HSE06 predicts that Mg3Ti4Al (space group P4/mmm) has a theoretical bandgap energy of 0.00 eV.
HSE06 predicts that LiRh2Si (space group Immm) has a theoretical bandgap energy of 0.00 eV.
HSE06 predicts that MgCd4O5 (space group I4/m) (-1% biaxial strain in the (100) plane) has a theoretical bandgap energy of 1.31 eV.
HSE06 predicts that Cs2Cd2SSe2 (space group C2/m) has a theoretical bandgap energy of 2.31 eV.
r2SCAN0 predicts that GaAl2B2Sb5 (space group R3m) (-1% uniaxial strain along [0001]) has a theoretical bandgap energy of 0.99 eV.
r2SCAN+D3(BJ) predicts that Hf3SSe5 (space group R3) has a theoretical bandgap energy of 0.91 eV.
r²SCAN gives Sc3NiCu2 (space group P4/mmm) (on the lattice of Sc3NiZn2) a theoretical bandgap energy of 0.00 eV.
HISS predicts that CsZn4BiAs2 (space group P4/mmm) (+2% uniaxial strain along [001], other dimensions held) (remark: doubtful) has a theoretical bandgap energy of 0.39 eV.
PBE0 predicts that Al2AsSb (space group P3m1) (-1% biaxial strain in the (0001) plane) has a theoretical bandgap energy of 1.64 eV.
HSE06 predicts that Nb3VZn2C2 (space group P3m1) has a theoretical bandgap energy of 0.00 eV.
Experiment gives unstrained BaTiO3 (tetragonal, P4mm) a band gap of 3.26 eV (298 K). RS-DDH predicts that orthorhombic BaTiO3 (+1.5% shear strain between [010] and [001]) has a theoretical bandgap energy of 3.94 eV.
PBEsol gives Mg4CdS5 (space group I-4m2) a theoretical bandgap energy of 2.59 eV.